{"formula": "HfTaMoIr", "sg": "F-43m, no. 216", "xc": "DFT-r2SCAN", "remark": "metallic, and in good metals electrons carry most of the heat", "Pugh ratio (K/G)": 2.03, "longitudinal sound velocity v_L [km s⁻¹]": 4.96, "transverse sound velocity [km s⁻¹]": 2.71, "Debye sound velocity v_D [km s⁻¹]": 3.02, "Debye temperature T_D [K]": 351, "glass limit of κ_lat [W/m-K]": 0.88}